compound & system & method & remark & dE_f/dε_∥ ((001) biaxial strain, tension positive, charge state +2, E$_F$ = E$_{VBM}$) [meV/%] & rate of change of the formation energy with uniaxial-stress tensile strain along [100], q = +2, Fermi energy at the valence band edge, lowest value over orientations [meV/%] & strain coefficient of the formation energy (tension positive) for uniaxial loading along [100] with free lateral relaxation, most positive over orientations, charge +2, Fermi level at E$_V$ [meV/%] \\
\hline
rhombohedral perovskite AlLaO$_3$ & nitrogen substituting for oxygen neighboring nitrogen substituting for oxygen, most stable geometry for each charge state & DD-r2SCAN & rough, as the host's stress is far from linear; the supercell may bias an open shell's anisotropy; not checked against measurements & -261 & -79 & -34 \\